DFT results

Formula, Symmetry, System, Theory, Remark, Work function [eV]
Ca3PdAl3Ge2(10-10) surface, P-62m, 18.0 Å thin film, r2SCAN, -, 2.99
PtPd8(0 0 1) surface, I4/mmm, 5.8 Å thin film, HSE06, -, 5.26
CuCN2, Cmcm, "sheet, 2 layers", r2SCAN+D3(BJ), -, 5.43
Ta4MoCr(1 1 0) surface, P4/mmm, 11.2 Å thin film, HSE03, -, 4.74
Y2FeGa6(1 1 1) surface, Fm-3m, 19.8 Å thin film, r2SCAN, doubtful, 4.26
Mg4NiCu2, R-3m, "(0001) surface, 21.0 Å film", r2SCAN, -, 3.38
V2Au(0 0 1) surface, C2/m, 5.9 Å thin film, GAM, -, 4.54
MgZn2-type BaMg2(10-10) surface, -, 17.0 Å thin film, LDA, -, 1.31
Au3Sn2Ge2(0 0 1) surface, C2/m, 12.5 Å thin film, r2SCAN, -, 4.54
NbWMo(1 1 0) surface, C2/m, 7.8 Å thin film, HLE17, -, 4.28
TiAu4(1 0 0) surface, I4/m, 12.9 Å thin film, LDA, -, 5.39
NbWMo2(0 1 0) surface, Immm, 9.0 Å thin film, HSE06, -, 4.62
MoAl2(0 0 1) surface, Cmcm, 11.0 Å thin film, r2SCAN, -, 4.29
LaPt2Ga, P63/mmc, "(10-10) surface, 15.2 Å film", r2SCAN, -, 3.62
Nb3Ru4Al(1 1 0) surface, P4/mmm, 8.7 Å thin film, HSE06, -, 4.54
EuHgPb(10-10) surface, P63mc, 8.6 Å thin film, HSE06, -, 4.10
TiNi5(0 1 0) surface, Cmmm, 15.8 Å thin film, r2SCAN, -, 4.55
Ca2Ag, -, "(10-10)-oriented film, ≈7-Å-thick layer", r2SCAN, -, 2.76
TaFeB4(11-20) surface, P6/mmm, 9.3 Å thin film, r2SCAN+rVV10, "doubtful: the cells may be in different spin or electronic states, so their differences needn't come from the stated change", 4.97
MgGa2, I4/mmm, "(110) surface, 4.3 Å film", GAM, -, 4.01
CoNiGe, -, "(10-10)-oriented film, ~11 Å thick, indexed on the ordered crystal's axes, outermost Co replaced by Pt", HSE06, doubtful, 4.86
Ti2Ni3Cu3(10-10) surface, R32, 5.9 Å thin film, LDA, -, 4.38
SrAgCu, -, "(11-20)-oriented film, thickness ≈ 11 Å, Pd substituted for the outermost Ag", HISS, -, 3.08
Pd4AuZn5, P4/mmm, "(110) surface, 8.1 Å film", HSE06, -, 4.48